First-principles data

elementary step CH2C(C)C(CH2)O* + * → CH2CO* + CH2CC* on Ru(10-11) by RPBE//rev-vdW-DF2 (remark: not checked against measurements) => reaction energy with each species adsorbed separately -0.37 eV